DFT results

formula	functional	remark	result
Al(CH3)Cl2(a) → AlCl2(a) + CH3(a), Al3Sc(111), Al/Sc termination	harmonic transition-state theory on RPBE//rev-vdW-DF2	-	log10 of the forward rate constant in s⁻¹ (200 °C) 3.4; log10 of the forward rate constant in s⁻¹ (300 °C) 4.9; log10 of the forward rate constant in s⁻¹ (400 °C) 5.9; log10 of the backward rate constant in s⁻¹ (300 °C, per site at unit coverages) 7.2; log10 of the reaction probability per collision from the gas (300 °C) -5.4
reaction CpH* → (Cp)* + H* on Si-terminated hexagonal MoSi2(10-11)	harmonic transition-state theory on rev-vdW-DF2	this method missed its lab check on barriers	log10 of the forward rate constant in s⁻¹ (200 °C) 5.1; log10 of the forward rate constant in s⁻¹ (300 °C) 6.5; log10 of the forward rate constant in s⁻¹ (400 °C) 7.5; log10 of the backward rate constant in s⁻¹ (300 °C, per site at unit coverages) 7.0; log10 of the reaction probability per collision from the gas (300 °C) -0.5
elementary step Al(CH3)Br2* + * → AlBr2* + CH3* on Al-terminated Al3Ta(110)	harmonic transition-state theory on optB88-vdW//rev-vdW-DF2	the same calculation in rev-vdW-DF2 missed its lab check on barriers; no saddle, and the path may rise further	log10 of the forward rate constant in s⁻¹ (200 °C) 7.6; log10 of the forward rate constant in s⁻¹ (300 °C) 8.5; log10 of the forward rate constant in s⁻¹ (400 °C) 9.0; log10 of the backward rate constant in s⁻¹ (300 °C, per site at unit coverages) 12.8; log10 of the reaction probability per collision from the gas (300 °C) 0.0
the reaction NH2* → NH* + H* on Ru(10-11)	harmonic transition-state theory on RPBE//rev-vdW-DF2	-	log10 of the forward rate constant in s⁻¹ (200 °C) 6.0; log10 of the forward rate constant in s⁻¹ (300 °C) 7.3; log10 of the forward rate constant in s⁻¹ (400 °C) 8.2; log10 of the backward rate constant in s⁻¹ (300 °C, per site at unit coverages) 2.1